1. Mg3Y3PdCuAl [P3], neutral Mg interstitial, 27-atom cell, from the pure elements: r²SCAN+D3(BJ)-ATM (remark: doubtful: it includes the strain energy of another functional's geometry) ΔE_f 1.34 eV
2. Mg2TiO4 [No. 55], Mg_Ti^×, pure-element reservoirs, 28-atom supercell: r2SCAN ΔE_f 7.17 eV
3. Sc2TiPt9 [No. 123], V_Pt^× (site 2 of 4), pure-element reservoirs, 24-atom supercell: BEEF-vdW (remark: doubtful: it includes the strain energy of another functional's geometry) ΔE_f 1.58 eV
4. Mn2AgAl3 [No. 123], V_Al^× (next to 4 Al and 8 Mn), pure-element reservoirs, 24-atom supercell: r2SCAN ΔE_f 2.45 eV
5. ordered BaS0.25Se0.75 [No. 166], V_Se^× (site 2 of 2), pure-element reservoirs, 32-atom supercell: PBEsol ΔE_f 4.33 eV
6. B3N2P [C222], neutral P-on-B antisite (next to 3 N and 1 P), 24-atom cell, from the pure elements: SCAN+rVV10 (remark: doubtful: it includes the strain energy of another functional's geometry) ΔE_f 3.81 eV
7. Mg4SnSb [No. 123], Sb_Sn^×, pure-element reservoirs, 48-atom supercell: MS-PBEl (remark: doubtful: it includes the strain energy of another functional's geometry) ΔE_f 0.24 eV
8. HCrO2 [No. 9], V_O^× (site 2 of 2), pure-element reservoirs, 32-atom supercell: PBEsol (remark: doubtful: it relaxed to a cell whose proportions differ from the given one's by over 8%) ΔE_f 5.15 eV
9. Y2Pt5Cu5 [No. 47], V_Pt^× (next to 4 Cu, 5 Pt and 3 Y), pure-element reservoirs, 24-atom supercell: PBEsol ΔE_f 1.65 eV
10. Mo3S5Te, V_Mo^× (next to 6 S) in a sheet, pure-element reservoirs, 27-atom supercell: HSE06 (remark: doubtful: it includes the strain energy of another functional's geometry) ΔE_f 8.15 eV
11. MgRuAs [No. 62], Mg_Ru^×, pure-element reservoirs, 24-atom supercell: r²SCAN+SOC (remark: doubtful: it includes the strain energy of another functional's geometry) ΔE_f 0.81 eV
12. Cs2NaAsBr6 [No. 225], Cu_i^×, pure-element reservoirs, 30-atom supercell: PET-OMat-S (machine-learned potential) ΔE_f 0.95 eV
13. Sc2Pt3CuSi4 [No. 115], Si_i^×, pure-element reservoirs, 40-atom supercell: HSE06 (remark: doubtful: it includes the strain energy of another functional's geometry) ΔE_f 2.20 eV
14. Hf5TiC6 [No. 164], V_C^× (site 3 of 3), pure-element reservoirs, 36-atom supercell: r2SCAN ΔE_f 1.33 eV
15. HfZr3CN3 [No. 99], V_Zr^× (next to 4 C and 2 N), pure-element reservoirs, 32-atom supercell: r²SCAN+SOC (remark: doubtful: it includes the strain energy of another functional's geometry) ΔE_f 5.35 eV
16. MgZn2Se3 [No. 119], Cu_i^×, pure-element reservoirs, 30-atom supercell: r2SCAN ΔE_f 2.73 eV